Computed values

When HCOO on chd-precovered Ru(0001) (1.3 chd/nm²) (1.59 nm² cell, chd: 1,3-cyclohexadiene) is calculated with RPBE//rev-vdW-DF2 (remark: the same calculation in rev-vdW-DF2 missed its lab check on clean surfaces; the search may have missed a lower arrangement of the layer; the clean surface's cell may differ in width), the change in adsorption energy from the clean surface (positive if weaker) is 0.06 eV.
When Mo(acac)3 adsorbed on Mo(110) precovered with 11.4 Si per nm² (1.75 nm² cell, acac: acetylacetonate) is calculated with r²SCAN+rVV10//rev-vdW-DF2 (remark: the same calculation in rev-vdW-DF2 missed its lab check on clean surfaces; it binds differently on the clean surface), the change in adsorption energy from the clean surface (positive if weaker) is 5.21 eV.
We ran RPBE//rev-vdW-DF2 on N2 adsorbed on Rh(111) precovered with 1.3 hfac per nm² (1.57 nm² cell, hfac: hexafluoroacetylacetonate) (remark: the same calculation in rev-vdW-DF2 missed its lab check on clean surfaces; the clean surface's cell may differ in width) and found that its change in adsorption energy from the clean surface (positive if weaker) is 0.06 eV.
When H₂ adsorbed at Ir(111) with 2.5 nm⁻² of pre-adsorbed Me-amd (1.61 nm² cell, Me-amd: N,N'-dimethylacetamidinate) is calculated with rev-vdW-DF2 (remark: this method missed its lab check on clean surfaces; the clean surface's cell may differ in width), the change in adsorption energy from the clean surface (positive if weaker) is -0.06 eV.